- monoclinic ordered HgAs1.5P0.5 (C2): Boltzmann equation in r2SCAN relative coherence contribution to the lattice thermal conductivity at room temperature (BTE, r2SCAN) 3.00 %, ratio of κL in the most conductive direction to that in the least conductive at room temperature (Boltzmann transport, r²SCAN) 2.28, lattice contribution to the thermal conductivity along the least conducting axis at room temperature, calculated by solving the BTE with the r²SCAN functional 1.07 W/m·K, mean ratio of phonon line width to phonon frequency at room temperature (DFT-BTE, r2SCAN) 2.10 %, direction-averaged lattice contribution to the thermal conductivity at room temperature from Boltzmann transport theory at the r2SCAN level 1.60 W/m·K